First-principles data

[r2SCAN] In4AlP3N2 (Cm): mixing energy relative to In₄AlP₅ and In₄AlN₅ in the Imm2 structure = 112.5 meV/atom